DFT results

| Compound | Case | Functional | Remark | Result |
|---|---|---|---|---|
| bare Ru(0001) | reaction Hf(MeCp)2Me(OMe) → C14H19HfO* + H* (by C-H scission; Hf(MeCp)2Me(OMe) = methoxo(methyl)bis(methylcyclopentadienyl)hafnium), 1.01 nm² cell | rev-vdW-DF2//r²SCAN+rVV10 | r2SCAN+rVV10 missed its lab check on barriers; crowded by its periodic images; other bonds change too; the adsorbed molecule has a nearly broken bond | activation barrier relative to the adsorbed state 0.13 eV |
| disordered RuO2 layer on Ru(0001), with 3.8 OH per nm² (a model of ruthenium's native oxide) | reaction Hf(NEtMe)4 → C12H31HfN4* + H* (by C-H scission; Hf(NEtMe)4 = tetrakis(ethylmethylamido)hafnium), 1.57 nm² periodic slab model | RPBE//r²SCAN+rVV10 | r2SCAN+rVV10 missed its lab check on barriers; a lower, reacted state exists; a structure isn't fully relaxed; includes a change of the surface's moments; includes a rearrangement of the surface; its electronic state is in doubt; one patch of a glass that a learned potential made | activation barrier relative to the adsorbed state 0.11 eV |
| bare Co(0001) | reaction Ru(acac)3 → C15H20O6Ru* + H* (by C-H scission; Ru(acac)3 = tris(acetylacetonato)ruthenium), 1.47 nm² cell, gas at 10 Pa | transition-state theory on optB88-vdW//r²SCAN+rVV10 | r2SCAN+rVV10 missed its lab check on sticking probabilities; a higher saddle may lie on the way; with estimated vibrations | log10 of the rate constant of the reverse reaction in s⁻¹ at 250 °C 7.2; log10 of the reaction probability at 250 °C 0.0 |
| amorphous MoO3 with 4.1 OH per nm² (a model of molybdenum's native oxide), carrying the product of Ru(cymene)(chd) → Ru(cymene)* + chd | reaction Ru(cymene)* + H2 → Ru(H2)* + cymene, supercell area 1.46 nm², p_gas = 10 Pa | transition-state theory on rev-vdW-DF2//r²SCAN+rVV10 | not checked against measurements; a lower path may exist; from a constrained structure, not a true saddle; includes a rearrangement of the surface; one patch of a glass that a learned potential made; the precursor's own reaction is doubtful; with estimated vibrations | Arrhenius E_a of the reaction from the adsorbed state at 250 °C 1.33 eV; log10(k/s⁻¹) from the adsorbed state at 250 °C 1.4 |